First-principles data

We ran rev-vdW-DF2 on solid Fe(C8H13O3)3 (C8H13O3 has SMILES CC([O-])=CC(=O)OC(C)(C)C) (molecular crystal, space group P21/c, 4 formula units per primitive cell) and found that its Fe-O bond length (avg.) is 2.022 Å, its minimum intermolecular C–H distance is 2.61 Å, its closest intermolecular H···H contact is 2.05 Å and its minimum intermolecular O–H distance is 2.51 Å.